Calculated properties

r2SCAN+rVV10 gives wurtzite AlN with Sr on 25% of the cation sites and Ge on 25% of the cation sites (stress-free, one quasi-random Al24Sr12Ge12N48 cell) (remark: this method missed its lab check) a thickness-extensional coupling factor squared, k_t² of 1.8 %.
DFT-PBEsol gives GaN (wurtzite), Mg content 16.7% and Sn content 16.7% of cation sites (stress-free, one quasi-random Ga32Mg8Sn8N48 cell) (remark: not checked against measurements) a thickness-extensional coupling factor squared, k_t² of 3.3 %.
r2SCAN+rVV10 predicts that GaN (wurtzite), Zn content 12.5% and Ge content 12.5% of cation sites (stress-free, one quasi-random Ga36Zn6Ge6N48 cell) (remark: not checked against measurements) has a thickness-extensional coupling factor squared, k_t² of 1.4 %.